Computed values

the Br₂-induced oxidation in water of the Ge–S linkage in a GeH₂(OH)–SGeH₃ cluster representing GeS₂ (extra explicit H2O: 3, etchant: 1 mol/L, reaction type: multistep oxidation) was studied in LC-ωPBE-D3(BJ)/SMD//B3LYP-D4 (remark: this method missed its lab check; in ωB97M-V/SMD it lies below a neighboring minimum, so is no barrier from that side), where its ΔG(TS3, H transfer) vs. separated reactants at 25 °C equals -24.2 kJ mol⁻¹.

Within LC-ωPBE-D3(BJ)/SMD//B3LYP-D4, the aqueous WO₂(OH)-OWO₂OH + HCl reaction (W–O cleavage, WO₃ cluster model) (3 more waters included explicitly, 1 mol dm⁻³ etchant with its components already associated, metal first takes up the new ligand) (remark: this method missed its lab check; no saddle was found, so a constrained structure stands in for it; in ωB97M-V/SMD it lies below a neighboring minimum, so is no barrier from that side; includes the metal's uptake of water; the metal may hold too few waters; forms with a further bridge, which can be much lower, were left out) is found to have a Gibbs free energy change from the isolated reactants to transition state 3 (tungsten–oxygen bond scission) at 25 °C of 5.9 kJ mol⁻¹.

Within ωB97M-V/C-PCM//B3LYP-D4, the aqueous cleavage of the Si-Ge bond of Si(OSiH3)3-GeH3 (a cluster model of SiGe under its native oxide) by water (3 additional explicit water molecules, pure water, associative mechanism) (remark: this method missed its lab check; in ωB97M-V/SMD it lies below a neighboring minimum, so is no barrier from that side) is found to have a ΔG(TS3, H transfer) vs. separated reactants at 25 °C of 48.4 kJ mol⁻¹.

the aqueous cleavage of the Si-N bond of Si(NHSiH3)2(NH2)-NHSiH3 (a cluster model of silicon nitride) by OH⁻ (3 further explicit waters, etchant at 1 mol/L, associative path) was studied in PBE0-D3(BJ)/SMD//B3LYP-D4 (remark: this method missed its lab check; in ωB97M-V/SMD it lies below a neighboring minimum, so is no barrier from that side), where its Gibbs free energy change from the isolated reactants to transition state 3 (silicon–nitrogen bond scission) at 25 °C equals 56.0 kJ mol⁻¹.

the aqueous reaction Si(OH)₃-N(SiH₃)₂ + F⁻ (Si–N cleavage, SiN_x cluster model) (with 3 extra explicit water molecules and 1 M etchant, via an associative route) was studied in LC-ωPBE-D3(BJ)/SMD//B3LYP-D4 (remark: this method missed its lab check; in ωB97M-V/SMD it lies below a neighboring minimum, so is no barrier from that side), where its ΔG(isolated reactants → TS3) at 25 °C with Si-N bond breaking and H transfer in TS3 equals 82.9 kJ mol⁻¹.

the aqueous reaction Si(NH₂)F₂-NH₂ + F⁻ (Si–N cleavage, SiN_x cluster model) (with 3 extra explicit water molecules and 1 M etchant, via an associative route) was studied in r2SCAN-D4/SMD//B3LYP-D4 (remark: this method missed its lab check; in ωB97M-V/SMD it lies below a neighboring minimum, so is no barrier from that side), where its free energy at 25 °C of the third activated complex (2 hydrogen transfers) with the separated reactants taken as zero equals 10.0 kJ mol⁻¹.

the wet-etch step in which aqueous F⁻ together with NH₄⁺ breaks the Si-O bond of SiF₃-OSi(OH)₃ (cluster model for SiO₂) (associative reaction path, 1 M etchant as a preformed complex, 3 added explicit waters) was studied in ωB97M-V/SMD//B3LYP-D4 (remark: this method missed its lab check; in ωB97M-V/SMD it lies below a neighboring minimum, so is no barrier from that side), where its free energy at 25 °C of the third activated complex (2 hydrogen transfers) with the separated reactants taken as zero equals -2.9 kJ mol⁻¹ and its Gibbs free energy of the fourth transition state (H transfer) relative to the separated reactants at 25 °C equals -2.9 kJ mol⁻¹.

Within PBE0-D3(BJ)/SMD//B3LYP-D4, the aqueous cleavage of the Ga-As bond of Ga(OH)2(H2O)-AsH2 (a cluster model of GaAs) by acetic acid (3 further explicit waters, etchant at 1 mol/L, a path on which the metal first binds the new group) (remark: this method missed its lab check; in ωB97M-V/SMD it lies below a neighboring minimum, so is no barrier from that side; includes the metal's uptake of water; the metal may hold too few waters) is found to have a Gibbs free energy change from the isolated reactants to transition state 3 (gallium–arsenic bond scission) at 25 °C of 10.6 kJ mol⁻¹.

Within LC-ωPBE-D3(BJ)/SMD//B3LYP-D4, hydrolytic Si–N scission mediated by aqueous H₃PO₄ in a Si(NH₂)₃-N(SiH₃)₂ cluster representing silicon nitride (with 3 extra explicit water molecules and 1 M etchant, via an associative route) (remark: this method missed its lab check; in ωB97M-V/SMD it lies below a neighboring minimum, so is no barrier from that side) is found to have a ΔG(TS3, H transfer) vs. separated reactants at 25 °C of -60.3 kJ mol⁻¹.

Within ωB97M-V/C-PCM//B3LYP-D4, Si–N bond cleavage in Si(CH₂SiH₃)(OH)₂-NHSiH₃ (a cluster model of SiCN) by F⁻ in aqueous solution (with 3 extra explicit water molecules and 1 M etchant, via an associative route) (remark: this method missed its lab check; in ωB97M-V/SMD it lies below a neighboring minimum, so is no barrier from that side) is found to have a ΔG(isolated reactants → TS3) at 25 °C with Si-N bond breaking and H transfer in TS3 of 56.9 kJ mol⁻¹.

Within r2SCAN-D4/SMD//B3LYP-D4, the aqueous oxidation of the Ge-Si bond of Ge(OSiH3)3-SiH3 (a cluster model of SiGe under its native oxide) by HO2⁻ (3 further explicit waters, etchant at 1 mol/L, multistep oxidation) (remark: this method missed its lab check; in ωB97M-V/SMD it lies below a neighboring minimum, so is no barrier from that side) is found to have a Gibbs free energy change from the isolated reactants to transition state 3 (germanium–silicon bond scission) at 25 °C of -16.7 kJ mol⁻¹.

the aqueous reaction of the HF₂⁻ ion with NbO(OH)₂-NHNbO(OH)₂ (a model cluster for the oxidised surface of niobium nitride) that breaks the Nb–N bond (pathway with the entering group first bound to the metal, at 1 M etchant with 3 more explicit waters) was studied in LC-ωPBE-D3(BJ)/SMD//B3LYP-D4 (remark: this method missed its lab check; no saddle was found, so a constrained structure stands in for it; includes the metal's uptake of water; the metal may hold too few waters; forms with a further bridge, which can be much lower, were left out), where its Gibbs free energy change from the isolated reactants to transition state 3 (niobium–nitrogen bond scission) at 25 °C equals -77.6 kJ mol⁻¹.

Within ωB97M-V/C-PCM//B3LYP-D4, HF₂⁻-mediated Si–Si scission of SiH₃-SiH₃ (a cluster representing silicon) in aqueous medium (with 3 extra explicit water molecules and 1 M etchant, via an associative route) (remark: this method missed its lab check; in ωB97M-V/SMD it lies below a neighboring minimum, so is no barrier from that side) is found to have a ΔG(TS3) vs. separated reactants (Si–F formation, H transfer, 25 °C) of 89.8 kJ mol⁻¹ and a Gibbs energy ΔG of the 2-fold H-transfer transition state TS4 referenced to the separate reactants at 25 °C of 87.4 kJ mol⁻¹.

HF₂⁻-mediated Si–Ge bond scission in the SiGe model cluster Si(SiH₃)₂(OH)-GeH₃ in water (with 3 extra explicit water molecules and 1 M etchant, via an associative route) was studied in PBE0-D3(BJ)/SMD//B3LYP-D4 (remark: this method missed its lab check; in ωB97M-V/SMD it lies below a neighboring minimum, so is no barrier from that side), where its ΔG(TS3, H transfer) vs. separated reactants at 25 °C equals 44.6 kJ mol⁻¹.

Within LC-ωPBE-D3(BJ)/SMD//B3LYP-D4, the Si–N scission of a water-solvated silicon nitride cluster (Si(OH)F₂-NHSiH₃) by HF in combination with the H₃O⁺ cation (associative reaction path, 1 M etchant as a preformed complex, 3 added explicit waters) (remark: this method missed its lab check; no saddle was found, so a constrained structure stands in for it) is found to have a Gibbs free energy change from the isolated reactants to transition state 3 (silicon–nitrogen bond scission) at 25 °C of 2.9 kJ mol⁻¹.

the aqueous cleavage of the Si-O bond of Si(CH=CH2)(OH)2-OSiH3 (a cluster model of a low-k film or a silane's monolayer) by HF with H3O⁺ (associative reaction path, 1 M etchant as a preformed complex, 3 added explicit waters) was studied in PBE0-D3(BJ)/SMD//B3LYP-D4 (remark: this method missed its lab check; in ωB97M-V/SMD it lies below a neighboring minimum, so is no barrier from that side), where its Gibbs free energy change from the isolated reactants to transition state 3 (silicon–oxygen bond scission) at 25 °C equals 45.4 kJ mol⁻¹.